Computed values

NaBa2SrTi2Ta2O12 in R-3m, #166
functional: r2SCAN
volume per atom: 12.8 Å^3/atom

LiMg4Cd2Ga in I4/mcm, #140, (411)-oriented surface
functional: r2SCAN
work function φ: 3.68 eV

BeMoN2 in P63mc, #186, (10-10)-oriented surface
functional: r2SCAN+rVV10
ionisation energy: 3.96 eV

YMgAl in P63/mmc, #194
functional: PBEsol
mass density: 3.40 g/cc
E_hull (compound itself excluded from the hull): 46 meV/atom
N(E_F): 0.71 per eV per atom

Mn4GaAl5 in C2/m, #12
functional: r2SCAN
formation energy from the elements: -0.21 eV atom⁻¹

YIn11N12 in Cm, #8, carriers: electrons
functional: HSE06
HSE06 minimum same-k energy spacing from the lowest conduction band to the next near the conduction band minimum (up to 5 eV): 3.00 eV

Mg2Al3Si5 in Pm, #6
functional: r2SCAN
G: 31 GPa
Young modulus: 80 GPa

ZrIrP in F-43m, #216, temperature: 300
functional: Boltzmann equation in PET-MAD, on a structure that the potential relaxed and DFT didn't
average κ_L at room temperature (MLIP, BTE): 6.80 W/m-K
phonon thermal conductivity in the direction of highest conductivity at room temperature from Boltzmann transport calculations with an ML potential: 6.80 W/m-K
lowest principal lattice thermal conductivity (LTC) at room temperature from a phonon BTE calculation with a machine learning potential (MLP): 6.80 W/m-K
κ_L,max/κ_L,min at room temperature (MLIP, BTE): 1.00
Tr(κ_L)/3 of the isotope-pure crystal at room temperature from the phonon Boltzmann equation with an ML interatomic potential: 6.88 W/m-K
mean relative phonon linewidth at room temperature (BTE, machine-learning potential): 1.58 %

MgZnAsI in P-3m1, #164, temperature: 900, bands: hse06, carriers: electrons, doping: 19
functional: perturbation theory (r2SCAN)
electronic contribution to the dielectric constant as entered in AMSET: 7.1

sulvanite-type Cu3TaTe4, temperature: 300, bands: hse06, carriers: electrons, doping: 19
functional: r2SCAN's bands fitted to HSE06's (with spin-orbit coupling)
energy gap E_g of the band structure used, at the HSE06+SOC level: 1.58 eV

NiAs2O4 in P42/mbc, #135
functional: r2SCAN+U, with HSE06's ε∞
static k value: 8.1

Co2BeAl4 in Cmmm, #65
functional: a learned potential, harmonic, on a structure that the potential relaxed and DFT didn't
lowest Γ-point optical phonon frequency from a machine-learned potential (negative if imaginary): 164 1/cm
ω_max(Γ) (MLIP, no LO-TO splitting): 511 1/cm
lowest vibrational wavenumber among modes that double the unit cell (machine-learned force field, negative when imaginary): 89 1/cm
frequency of the most unstable phonon mode with a machine-learned interatomic potential (negative, or 0 if all modes are stable): 0 1/cm
maximum phonon frequency (machine-learning potential): 514 1/cm
average vibrational frequency calculated with a machine-learned force field: 279 1/cm

Lu6SeS4 in C2/m, #12
functional: r2SCAN
G: 50 GPa
Young modulus: 127 GPa

chalcopyrite GaAlAs2, temperature: 300
functional: r2SCAN
lattice thermal conductivity along [001] at room temperature obtained by solving the BTE with r2SCAN force constants: 39.08 W/m-K
measured: Al0.5Ga0.5As (alloy, F-43m): thermal conductivity = 11 W/(m K) (alloy)

Mn3FeNi6 in Cm, #8, transition: Curie
functional: r2SCAN linear response
T_C^MFA (linear response): 1120 K
Curie-Weiss temperature from linear response: 1081 K
magnon bandwidth from linear-response theory: 198 meV
spin wave stiffness coefficient calculated by the linear-response method: 349 meV Å²

Ge4Mo3N9 in R3m, #160
functional: r2SCAN, from the optical spectrum
Drude plasma frequency: 2.24 eV

ZnV2WO6 in R3, #146
functional: r2SCAN+U
volume per atom: 11.1 Å^3/atom

Sc5Si3N in P63/mcm, #193
functional: r2SCAN
formation energy from the elements: -1.10 eV atom⁻¹

Y2MgHfO6 in P21/c, #14
functional: r2SCAN
compression modulus: 162 GPa

Cs2TiMo3O12 in C2, #5
functional: r2SCAN
G: 8 GPa
Young modulus: 20 GPa

Sb4B2O9 in P21, #4
functional: HSE06
computed E_gap: 4.56 eV

WO3 in Pcc2, #27, temperature: 300
functional: r2SCAN
lattice thermal conductivity along the most conductive direction at room temperature (BTE, r2SCAN): 6.31 W/m-K
average LTC at room temperature excluding isotope scattering, from r2SCAN Boltzmann transport calculations: 3.78 W/m-K
relative weight of four-phonon processes in the scattering of heat-conducting phonons at room temperature (r2SCAN Boltzmann transport): 8.9 %
MFP below which phonons contribute 50% of κ_lat at room temperature (r²SCAN, BTE): 11.0 nm
κ_L along a at room temperature (BTE, r2SCAN): 2.41 W/m-K
lattice thermal conductivity along the b axis at room temperature (BTE, r2SCAN): 6.31 W/m-K

GdBiFe2O6 in P21/m, #11, (121)-oriented surface
functional: r2SCAN
surface energy γ: 1.09 J/m²

Mn4FeS5 in P4/nmm, #129
functional: r2SCAN
net magnetic moment μ: 0.00 μB per atom

FeIr8 in I4/mmm, #139
functional: r2SCAN
volume per atom: 14.0 Å^3/atom

Sn4Se3S in Pm
functional: r2SCAN+rVV10
formation energy from the elements: -0.49 eV atom⁻¹

RuTeSe in P213, #198
functional: r2SCAN+rVV10
mass density: 8.61 g/cc
E_hull (compound itself excluded from the hull): 12 meV/atom
atomisation energy per atom: 4.44 eV atom⁻¹

Zr2VCo in Pnma, #62, double counting: fixed, bands: r2scan, kelvin: 600
functional: r2SCAN+DMFT at 600 K with a fixed double counting
remark: with mostly assumed scattering
κ_el (DMFT, PM phase, T = 600 K): 16.7 W/m-K

Tl2GeS4 in P21/c, #14
functional: r2SCAN+rVV10
net magnetic moment μ: 0.00 μB per atom

RbTe2O6 in P63mc, #186
functional: r2SCAN
mass density: 5.45 g/cc
E_hull (compound itself excluded from the hull): 18 meV/atom
atomisation energy per atom: 3.74 eV atom⁻¹

Ca5Sn2Ge2Te3 in P4/mmm, #123, (110)-oriented surface
functional: r2SCAN
work function φ: 3.91 eV

cubic perovskite SrGeO3
functional: Boltzmann equation in the hybrid HSE06
κ_C/(κ_P + κ_C) at room temperature (phonon BTE, HSE06): 7.01 %
ratio of maximum to minimum directional lattice thermal conductivity at room temperature from the Boltzmann transport equation with HSE06: 1.00
κ_L along the lowest-κ direction at room temperature (HSE06, BTE): 8.69 W/m-K
average phonon linewidth-to-frequency ratio at room temperature from the Boltzmann transport equation with HSE06: 3.28 %
directionally averaged HSE06 κ_L at room temperature: 8.7 W/m-K